Simulation summary

Na₂ZrO₃ (C2/m, No. 12) by r2SCAN+rVV10 -> total magnetic moment per atom 0.00 μB per atom